Calculated properties

PBEsol+SOC gives a (100) slab of Co1 Pd1 Si1 in P4/nmm (film thickness 3.5 Å) a computed band-gap energy of 0.00 eV.